A sheet of NbMoS2Se2 (Cm) (1 layer) was studied in LDA, where its theoretical band gap equals 0.00 eV.